DFT results

Q: What does RPBE//rev-vdW-DF2 give for cyclo[C(CHCH)CHCHCHCH]* on Al-terminated Ni2Al3(10-11) (remark: the same calculation in rev-vdW-DF2 missed its lab check)?
A: The formation energy (against CH4(g) and H2(g)) is 8.55 eV.

Q: What does HISS give for an O vacancy near the monoclinic-ZrO2(001)/amorphous-SiO2 interface (1.8 Å into the monoclinic ZrO2 from interface 2, at a site bonded to 3 Zr, Fermi level at the VBM of monoclinic ZrO2, against O2 molecules) (remark: one site in one model; not checked against measurements)?
A: The formation energy (charge +1) is 2.00 eV, the formation energy (charge 0) is 6.82 eV, the formation energy (charge -1) is 12.83 eV and the formation energy (charge -2) is 18.94 eV.

Task: estimate the r2SCAN+rVV10//rev-vdW-DF2 result for Rh(cyclo[CCHCHCHCH]) adsorbed on Al/Rh-terminated RhAl(110) precovered with 2.0 Al(CH3) per nm² (1.01 nm² cell) (remark: the same calculation in rev-vdW-DF2 missed its lab check on clean surfaces; an adsorbed state may be short-lived).
Answer: formation energy (against Rh(s), CH4(g) and H2(g)) 5.69 eV and change in adsorption energy from the clean surface (positive if weaker) -1.23 eV

Task: estimate the RPBE//rev-vdW-DF2 result for atomic H on Rh (211) pre-dosed with MeCp at 1.7 nm⁻² (1.78 nm² cell) (remark: the same calculation in rev-vdW-DF2 missed its lab check on clean surfaces; the layer has a lower arrangement that the search missed).
Answer: formation energy (against H2(g)) -0.51 eV

Q: What does r²SCAN give for near-interface In_Al in an a-Al2O3/a-In3GaZn2O8 stack (0.3 Å into the amorphous Al2O3 from interface 1, at a site bonded to 4 O, Fermi level at the VBM of amorphous In3GaZn2O8, against tetragonal In and fcc Al) (remark: one site in one model; not checked against measurements)?
A: The formation energy (charge 0) is 4.41 eV.

Task: estimate the HSE result for interstitial Si near the interface of HfO2/SiO2 on Si(001) (2.2 Å into the amorphous SiO2 from interface 2, the first interface of SiO2 with HfO2, bonded to 4 O at charge +2, bonded to 2 O at charge 0, Fermi level at the VBM of Si, against Si) (remark: one site in one model; includes a wider rearrangement of the stack; the defect moves or rebonds away from this site; not checked against measurements).
Answer: formation energy (charge 0) 2.23 eV

Q: What does r²SCAN give for V_O near the interface of orthorhombic Hf0.5Zr0.5O2 with its (100) face on amorphous Al2O3 (3.4 Å into the amorphous Al2O3 from interface 1, at a site bonded to 3 Al, Fermi level at the VBM of orthorhombic Hf0.5Zr0.5O2, against O2 molecules) (remark: one site in one model; not checked against measurements)?
A: The formation energy (charge +1) is 2.95 eV and the formation energy (charge 0) is 6.22 eV.

Task: estimate the HSE result for a vacant C site near the interface of SiO2 on 4H-SiC(11-20) (5.3 Å into the 4H-SiC from interface 1, at a site bonded to 4 Si, Fermi level at the VBM of 4H-SiC, against graphite) (remark: one site in one model; not checked against measurements).
Answer: formation energy (charge +2) 1.61 eV, formation energy (charge +1) 3.14 eV, formation energy (charge 0) 4.73 eV, formation energy (charge -1) 7.55 eV and formation energy (charge -2) 10.33 eV

Task: estimate the r²SCAN result for interstitial Cl in amorphous Ga-Zn oxide (Ga:Zn = 2:1) (at a site where it rests at charge -1 as a chloride ion, with Cl bonded to Zn at 2.25 Å, Ga at 2.55 Å, Fermi level at the conduction band minimum, against ½Cl2) (remark: a learned potential made the glass; not checked against measurements; one site in one model; includes a lasting rearrangement of the glass).
Answer: formation energy (charge -1) -1.37 eV

Task: estimate the HISS result for interstitial H near the HfO2/In-terminated InAs(001) interface (4.7 Å into the amorphous HfO2 from interface 2, the lower cation-terminated (001) face of InAs against HfO2, bonded to 1 O at charge +1, bonded to 2 Hf at charge -1, Fermi level at the VBM of InAs, against H2 molecules) (remark: one site in one model; not checked against measurements).
Answer: formation energy (charge +1) -0.69 eV, formation energy (charge 0) 2.38 eV and formation energy (charge -1) 2.00 eV

Q: What does RPBE//rev-vdW-DF2 give for the Ir(CH2CHCH2)/Ir(100) adsorption system (remark: the same calculation in rev-vdW-DF2 missed its lab check)?
A: The formation energy (against Ir(s), CH4(g) and H2(g)) is 3.14 eV.

Q: What does RPBE//rev-vdW-DF2 give for SiH3SiH2SiH2 on the N(CH3)2-modified TaSi2(10-12) slab (silicon termination, initial N(CH3)2 surface density 3.9 per nm²) (1.53 nm² cell) (remark: the same calculation in rev-vdW-DF2 missed its lab check on clean surfaces; the surface itself rearranges; the layer rearranges into a higher form than its reference, and a lower one may exist; an adsorbed state may be short-lived)?
A: The formation energy (against SiH4(g) and H2(g)) is 1.58 eV and the change in adsorption energy from the clean surface (positive if weaker) is 1.96 eV.